Calculated properties

With DFT-r2SCAN, we obtain for LaCoZn (P31m) an electronic density of states near the Fermi level (within about 0.4 eV) of 0.772 states/eV per atom.
With DFT-PBEsol, we obtain for Ca$_{4}$MgSn$_{3}$ (C2/c, No. 15) an electronic density of states near the Fermi level (within about 0.4 eV) of 0.631 states/eV per atom.
Calculations on Hf$_{5}$AlSn$_{2}$ (C2/c, No. 15) with HISS yield an electronic density of states near the Fermi level (within about 0.4 eV) of 0.581 states/eV per atom.
With DFT-r2SCAN, we obtain for a neutral Se vacancy (next to 3 Mn) in Mn3GaVSe8 (R3m) (26-atom cell) an electronic density of states near the Fermi level (within about 0.4 eV) of 0.412 states/eV per atom, a spin polarization near the Fermi level of 95.26 %, a total magnetic moment per cell of 27.96 μB and a highest spin moment of any atom of 4.045 μB.
Calculations on Al at the Ta position in rock-salt TaC (12.5% Al substitution) with DFT-r2SCAN yield an electronic density of states near the Fermi level (within about 0.4 eV) of 0.289 states/eV per atom.
Calculations on a neutral missing Ti atom (15-fold site) in Ti$_{4}$N (Cmmm, No. 65) (30-atom supercell) with HSE12s yield an electronic density of states near the Fermi level (within about 0.4 eV) of 0.594 states/eV per atom.
Calculations on Ta8Cr15Mo (R-3m) with HISS yield an electronic density of states near the Fermi level (within about 0.4 eV) of 0.522 states/eV per atom.
Calculations on Hf substituting for Nb (14-fold site) in Nb3GaC (Cmcm) (1 in 18) with DFT-HSE06 yield an electronic density of states near the Fermi level (within about 0.4 eV) of 0.351 states/eV per atom.
With HISS, we obtain for Ba$_{2}$In$_{3}$Ga$_{4}$Sn (P$\bar{4}$m2, No. 115) an electronic density of states near the Fermi level (within about 0.4 eV) of 0.274 states/eV per atom.
With SCAN, we obtain for Pd$_{8}$SbP$_{2}$ (C2/m, No. 12) an electronic density of states near the Fermi level (within about 0.4 eV) of 0.369 states/eV per atom.
With DFT-PBEsol, we obtain for Pt$_{4}$Pd$_{4}$Bi (I4/mmm, No. 139) an electronic density of states near the Fermi level (within about 0.4 eV) of 1.013 states/eV per atom.
With DFT-HSE06, we obtain for N at the C position in HfZrC (P3m1, No. 156) (on 1 of 9 sublattice sites) an electronic density of states near the Fermi level (within about 0.4 eV) of 0.532 states/eV per atom.
With DFT-PBEsol, we obtain for K at the Sr position in SrZn$_{2}$Al$_{6}$ (P4/mmm, No. 123) (on 1 of 4 sublattice sites) an electronic density of states near the Fermi level (within about 0.4 eV) of 0.415 states/eV per atom.
With N12, we obtain for a neutral missing Hf atom (next to 2 Hf, 2 In and 10 Zn) in Hf$_{2}$Zn$_{3}$In (Fmmm, No. 69) (36-atom supercell) an electronic density of states near the Fermi level (within about 0.4 eV) of 0.531 states/eV per atom.
Calculations on Sc$_{6}$PTe$_{3}$Se$_{2}$ (C2/m, No. 12) with DFT-HSE06 yield an electronic density of states near the Fermi level (within about 0.4 eV) of 0.352 states/eV per atom.
With DFT-PBEsol, we obtain for a neutral missing Al atom (site 3 of 3) in NbRu$_{5}$NiAl$_{5}$ (I$\bar{4}$m2, No. 119) (24-atom supercell) an electronic density of states near the Fermi level (within about 0.4 eV) of 0.634 states/eV per atom.